DFT results

When ecandrewsite (ZnTiO₃) is calculated with PBEsol+U, the volume is 10 Å3/atom.

When TaNb₃Ru (No. 8) is calculated with MACE-MPA-0 (machine-learned potential), the volume is 17 Å3/atom.